(110) monoclinic SrYMgTaO6 surface (#4) by r2SCAN (remark: may be polar) → surface energy 1.45 J/m²
(112) tetragonal La4Sb2O surface (#139) by RPBE → adsorption energy of N by RPBE -2.34 eV